{"compound": "hydroxylated (101) surface of α-cristobalite SiO2, 4.9 OH nm⁻², all single silanols", "system": "reaction O-MoCl4* + H2 → O-MoHCl3* + HCl (co-reactant's ligand exchange; following O-H* + MoCl5 → O-MoCl4* + HCl; the grafted Mo is bonded to one O of the surface), surface cell area 1.63 nm²", "method": "HSE06-D3(BJ)//r2SCAN+rVV10", "remark": "r2SCAN+rVV10 missed its lab check on barriers", "Ea from the adsorbed state [eV]": 1.01, "ΔETS with reactants at infinite separation as reference [eV]": 0.92, "activation energy of the reverse reaction starting from the adsorbed products [eV]": 0.50, "overall energy barrier including desorption (largest rise from any state to a later one) [eV]": 1.01}
{"compound": "β-Si3N4(0001) (NH2: 6.0 nm⁻², NH: 6.0 nm⁻²)", "system": "etch step (*N)2(*NH)SiH + H2O(g) → (*N)2(*NH)Si(OH) + H2(g) (H2O replacing H), 1.50 nm² supercell", "method": "HSE06-D3(BJ)//r2SCAN+rVV10 with a CCSD(T) cluster correction", "remark": "r2SCAN+rVV10 missed its lab check on barriers", "Ea (from the adsorbed state) [eV]": 2.36, "saddle-point energy relative to the separated-reactant asymptote [eV]": 1.80, "reverse barrier height measured from the adsorbed product state [eV]": 3.18}
{"compound": "otherwise clean Si(001)-2×1 at ε∥ = −3.0%", "system": "reaction BH2* → BH* + H* (decomposition of an adsorbed fragment; the group's H moves to a surface Si atom that is three or more bonds from its site, and its B atom bonds to a surface Si atom that is two bonds from its site) at the two atoms of one dimer (Si-BH2 and Si-H), surface cell area 2.22 nm²", "method": "r2SCAN+rVV10", "remark": "this method missed its lab check on barriers; a state with two lone dangling bonds may have a lower, spin-polarized form; the surface rearranged as it relaxed", "activation energy barrier (Ea) [eV]": 1.82, "barrier for the reverse reaction [eV]": 2.30}
{"compound": "clean Si0.5Ge0.5(001)-2×1, strained to the lattice of Si (−2.0%)", "system": "reaction SiH4(g) → SiH3* + H* (dissociative adsorption) at the two atoms of one dimer (bare Si and bare Si), 2.36 nm² cell", "method": "r2SCAN+rVV10", "remark": "this method missed its lab check on barriers; one random arrangement of the alloy", "Ea from the adsorbed state [eV]": 0.42, "ΔETS with reactants at infinite separation as reference [eV]": -0.09, "barrier for the reverse reaction [eV]": 2.09, "overall reaction barrier, maximum energy rise from any state to a subsequent state [eV]": 0.42}